Formula  Symmetry  Theory  Computed mBJ band gap [eV]
Rh2GeS3  P21  mBJ  0.14
BaPtO3  P63mc  mBJ  3.20